| formula | symmetry | system | functional | remark | result |
|---|---|---|---|---|---|
| Mg2Ir5B2As | P4/mbm | p-type conduction | r2SCAN + SOC | The undoped crystal's own electrons and holes change the coefficient by 10 μV/K or more up to 10²¹ per cm³ at 300 K, up to 10²¹ at 600 K and up to 10²¹ at 900 K, and the second set's often at heavier doping and lower temperature too. Those values, of which some even have their sign reversed, hang on the overlap, and on giving electrons and holes the same relaxation time. r2SCAN can close a real gap | Seebeck coefficient at 600 K (doping 1e+18 per cm³) -5 μV/K; Seebeck coefficient at 600 K (doping 1e+19 per cm³) -5 μV/K; Seebeck coefficient at 600 K (doping 1e+20 per cm³) -6 μV/K; Seebeck coefficient at 600 K (doping 1e+21 per cm³) -6 μV/K |
| CaGa2As2O7 | R32 | - | DFT (r2SCAN) | signs depend on the cell's orientation | ions' part of the Pockels coefficient (r11) -0.95 pm/V; ions' part of the Pockels coefficient (r41) 0.00 pm/V |
| Mg2Ga2Te2S3 | P-3m1 | at 300 K | r2SCAN+rVV10 | - | lattice thermal conductivity within one 100 nm grain (a) 3.9 W/(m K); lattice thermal conductivity within one 100 nm grain (b) 3.9 W/(m K); lattice thermal conductivity within one 100 nm grain (c) 0.49 W/(m K) |
| nickel iron sulfide (NiFeS4) | P21/c | for T = 600 K | DFT (r2SCAN) | - | cubic forces at classical thermal displacements percent of harmonic 17; four phonon percent of heat carrying phonons scattering 10; tunnelling percent of conductivity 3 |
| α-Zr2N2S | - | p-type conduction | r2SCAN + SOC | The undoped crystal's own electrons and holes change the coefficient by 10 μV/K or more up to 10¹⁸ per cm³ at 900 K, and the second set's often at heavier doping and lower temperature too. Those values hang on the gap, and on giving electrons and holes the same relaxation time. r2SCAN usually makes a gap too narrow. HSE06 gives these bands a gap of 1.42 eV | Seebeck coefficient at 600 K (doping 1e+18 per cm³) 499 μV/K; Seebeck coefficient at 600 K (doping 1e+19 per cm³) 305 μV/K; Seebeck coefficient at 600 K (doping 1e+20 per cm³) 137 μV/K; Seebeck coefficient at 600 K (doping 1e+21 per cm³) 54 μV/K |
| In2GeSe | I-42d | - | HSE06 + SOC | - | undoped Seebeck coefficient (300 K) -615 μV/K; undoped Seebeck coefficient (600 K) -281 μV/K; undoped Seebeck coefficient (900 K) -179 μV/K |
| rubidium strontium orthophosphate (RbSrPO4) | Pnma | negative charge carriers (e⁻) | HSE06 + SOC | - | Seebeck coefficient at 600 K (doping 1e+18 per cm³) -478 μV/K; Seebeck coefficient at 600 K (doping 1e+19 per cm³) -282 μV/K; Seebeck coefficient at 600 K (doping 1e+20 per cm³) -112 μV/K |
| NbNiAs | Pnma | electrons | HSE06 + SOC | - | Seebeck coefficient at 300 K (doping 1e+18 per cm³) 12 μV/K; Seebeck coefficient at 300 K (doping 1e+19 per cm³) 11 μV/K; Seebeck coefficient at 300 K (doping 1e+20 per cm³) 5 μV/K; Seebeck coefficient at 300 K (doping 1e+21 per cm³) -40 μV/K |